Simulation summary

Crystal; Case; Method; Remark; Result
isolated Zn atom on H–Si(111) with one H bonded to every outermost Si atom; no chemical reaction with the support; rev-vdW-DF2; the same calculation in r2SCAN+rVV10 missed its lab check; adatom binding energy Eb, free-atom reference (positive = bound) 0.10 eV
interstitial O2 in amorphous InGaZnO_x (In:Ga:Zn = 1:1:4); q = 0, molecular O2 (S = 1), no metal–O bonds; r2SCAN; a learned potential made the glass; "d(O–O) 1.213 Å; harmonic frequency of the defect's highest localized mode with the host clamped 1525 cm⁻¹; average Bader charge of those O atoms -0.07 e"